Task: estimate the PET-OMat-S (machine-learned potential) result for the point defect Sb_Mo in MoSiC2 [P-4m2] (on 1 of 8 sublattice sites).
Answer: substitution energy 0.87 eV